Simulation summary

At the r²SCAN level, the (011) surface plane of ScRhSi2 (space group Pnma) shows an electron work function of 3.29 eV.
At the r²SCAN level, the (10-13) surface of CaPd5 (space group P6/mmm) shows an electron work function of 4.39 eV.
At the r²SCAN level, the (310) surface of MgZr2Ga2 (space group P4/mbm) shows an electron work function of 3.93 eV.
According to r²SCAN, the (001) surface plane of La2Fe2P2N (space group C2/m) has an electron work function of 2.32 eV.
According to r²SCAN+rVV10, the (02-21) surface plane of Zr2NiAl3 (space group R-3m) has an electron work function of 4.01 eV.
At the r²SCAN level, the (103) surface plane of SrCu2As2 (space group I4/mmm) shows an electron work function of 3.76 eV.
At the r²SCAN level, the (110) surface plane of Hf3Cu4 (space group I4/mmm) shows an electron work function of 4.30 eV.
According to r²SCAN+rVV10, the (105) surface plane of La5Sb4I (space group Immm) has an electron work function of 3.18 eV.
At the r²SCAN level, the (11-1) surface plane of RhBiSb (space group P2_1/c) shows an electron work function of 4.19 eV.
According to r²SCAN, the (110) surface of MnAu4 (space group I4/m) has an electron work function of 4.88 eV.
According to r²SCAN+rVV10, the (0001) surface plane of MgGe2Te4 (space group R-3m) has an electron work function of 5.16 eV.
At the r²SCAN level, the (130) surface plane of Mg5Al2 (space group Ibam) shows an electron work function of 3.75 eV.
At the r²SCAN level, the (10-14) surface plane of CaGa2Sb2 (space group R-3m) shows an electron work function of 3.66 eV.
At the r²SCAN+rVV10 level, the (21-30) surface plane of RbMo3Te3 (space group P6_3/m) shows an electron work function of 3.58 eV.
According to r²SCAN, the (10-17) surface plane of Pd6Te (space group R-3m) has an electron work function of 4.86 eV.
According to r²SCAN, the (210) surface plane of FeB-type TiSi (space group Pnma) has an electron work function of 4.43 eV.
According to r²SCAN, the (130) surface plane of Nb3As (space group P4_2/n) has an electron work function of 3.74 eV.
According to r²SCAN, the (01-15) surface plane of Fe6Co (space group R-3m) has an electron work function of 3.83 eV.
At the r²SCAN level, the (001) surface of LaBi (space group Fm-3m) shows an electron work function of 3.77 eV.
At the r²SCAN level, the (013) surface plane of Y2Zn3 (space group Immm) shows an electron work function of 3.54 eV.
According to r²SCAN, the (0001) surface plane of Ti3Mn2Rh (space group P-3m1) has an electron work function of 3.77 eV.
At the r²SCAN+rVV10 level, the (116) surface plane of ZrTi2Ga5 (space group I4/mmm) shows an electron work function of 4.29 eV.
According to r²SCAN+rVV10, the (0001) surface plane of PbSn2As2 (space group R-3m) has an electron work function of 4.17 eV.
According to r²SCAN, the (110) surface plane of Mg6GaGe2 (space group Immm) has an electron work function of 3.56 eV.